Calculated properties

| Compound | Space group | Case | Functional | Result |
|---|---|---|---|---|
| SiTeS | Cc | light: 450, lifetime: 1, gap: HSE06, bands: semilocal | a photovoltaic cell's simulation (drift-diffusion, with HSE06's gap and AMSET on r²SCAN's bands) | cell efficiency under the laser at 450 nm 35.6 %; open-circuit voltage under the laser at 450 nm 1.81 V; short-circuit current per watt under the laser at 450 nm 282 mA/W; fill factor under the laser at 450 nm 70 % |
| Ca2MgZnAs2Cl2 | P21/m | - | a photovoltaic cell's simulation (drift-diffusion, with HSE06's gap and AMSET on r²SCAN's bands) | cell efficiency under the laser at 450 nm 38.3 %; fill factor under the laser at 450 nm 79 %; short-circuit current per watt under the laser at 450 nm 351 mA/W; open-circuit voltage under the laser at 450 nm 1.38 V |
| TeS7 | P21/c | light: 450, lifetime: 1, gap: HSE06, bands: semilocal | a photovoltaic cell's simulation (drift-diffusion, with HSE06's gap and AMSET on r²SCAN's bands) | cell efficiency under the laser at 450 nm 54.2 %; open-circuit voltage under the laser at 450 nm 1.95 V; short-circuit current per watt under the laser at 450 nm 349 mA/W; fill factor under the laser at 450 nm 80 % |
| lead tin oxide (Pb5SnO8) | P2/m | light: 450, lifetime: 1, gap: HSE06, bands: semilocal | a photovoltaic cell's simulation (drift-diffusion, with HSE06's gap and AMSET on r²SCAN's bands) | cell efficiency under the laser at 450 nm 55.0 %; open-circuit voltage under the laser at 450 nm 1.89 V; short-circuit current per watt under the laser at 450 nm 351 mA/W; fill factor under the laser at 450 nm 83 % |
| TeS5 | C2 | light: 450, lifetime: 1, gap: HSE06, bands: semilocal | a photovoltaic cell's simulation (drift-diffusion, with HSE06's gap and AMSET on r²SCAN's bands) | cell efficiency under the laser at 450 nm 50.7 %; open-circuit voltage under the laser at 450 nm 1.65 V; short-circuit current per watt under the laser at 450 nm 352 mA/W; fill factor under the laser at 450 nm 87 % |
| magnesium mercury zinc sulfide (MgHgZn2S4) | I-4 | light: 450, lifetime: 1, gap: HSE06, bands: semilocal | a photovoltaic cell's simulation (drift-diffusion, with HSE06's gap and AMSET on r²SCAN's bands) | cell efficiency under the laser at 450 nm 62.4 %; open-circuit voltage under the laser at 450 nm 2.14 V; short-circuit current per watt under the laser at 450 nm 336 mA/W; fill factor under the laser at 450 nm 87 % |
| β-lead(II) oxide | Pbcm | light: 450, lifetime: 1, gap: G0W0, bands: semilocal | a photovoltaic cell's simulation (drift-diffusion, with G0W0's gap and AMSET on r²SCAN's bands) | cell efficiency under the laser at 450 nm 0.00 % |
| magnesium germanium phosphide (MgGeP2) | I-42d | light: 450, lifetime: 1, gap: HSE06, bands: semilocal | a photovoltaic cell's simulation (drift-diffusion, with HSE06's gap and AMSET on r²SCAN's bands) | cell efficiency under the laser at 450 nm 43.8 %; open-circuit voltage under the laser at 450 nm 1.56 V; short-circuit current per watt under the laser at 450 nm 345 mA/W; fill factor under the laser at 450 nm 81 % |